First-principles data

polar Pca2₁ HfO2 with cation-site fractions of 6.25% Mg and 12.5% Ta, stress-free, one quasi-random Hf26Ta4Mg2O64 cell, uniform polarization reversal through the tetragonal structure by r2SCAN+rVV10 (remark: not checked against measurements; the tetragonal structure is distorted) → switching barrier 72.1 meV per formula unit, energy of the reversed state relative to the start, with the dopants left in place -7.8 meV per formula unit, spontaneous polarization (half the charge switched along c) 52.8 μC/cm²
Hf(N(CH3)2)3Cp adsorbed on the Hf/N-terminated HfN(100) surface by rev-vdW-DF2 (remark: some starts fell apart, so it may be short-lived) → zero-point energy change on adsorption 0.09 eV, net Bader charge on the adsorbate -0.76 e, work function change on adsorption (one adsorbate per 1.54 nm²) -0.20 eV, highest harmonic wavenumber of the adsorbate 3194 cm-1
reaction Me-amd* → CH3NC(CH3)NCH2* + H* on Ru(10-15) precovered with 17.7 Si per nm², 1.35 nm² cell, Me-amd: N,N'-dimethylacetamidinate by harmonic transition-state theory on r2SCAN+rVV10//rev-vdW-DF2 (remark: the same calculation in rev-vdW-DF2 missed its lab check on clean surfaces' barriers; an adsorbed state may be short-lived; the surface itself rearranges; the layer rearranges into a lower form than its reference; the layer is metastable; a lower path, on which other bonds change too, may exist) → log10 of the backward rate constant in s⁻¹ (300 °C, per site at unit coverages) -4.5
(111)-oriented silicon with hydrogen surface termination outside the reaction site, band of the bend of SiH bonded to three Si (2 modes per cell) at the reacting site after the step SiH4(g) → SiH3* + H* (at two neighbouring top atoms (bare Si and bare Si)), 1.2 nm² cell by rev-vdW-DF2 (remark: not checked against measurements; the product may have lower forms) → infrared intensity (per cell, field normal to the surface) 0.0 km/mol